Compound; Space group; Method; Remark; Energy of mixing from BSeS and BTeS in the P-1 structure [meV/atom]
B₄Te₃SeS₄; #1; HSE06+D3; doubtful: the cell and its end members may not have kept one structure; 0.963